First-principles data

formula; symmetry; case; method; ionisation energy [eV]
orthorhombic AlBiO4(100) slab; #65; 6.5 Å thick layer; r2SCAN meta-GGA; 7.5